ZnMnO3 [R3c] / DFT (r2SCAN) / average volume per atom: 9.4 Å³/atom
INZn2 [I-42d, no. 122] / DFT (r2SCAN) / average volume per atom: 19.6 Å³/atom
BeF6Th [I-4, no. 82] / PBE0 / average volume per atom: 15.5 Å³/atom
Fe3Hf4Mn5 [Amm2, no. 38] / DFT (r2SCAN) / average volume per atom: 15.2 Å³/atom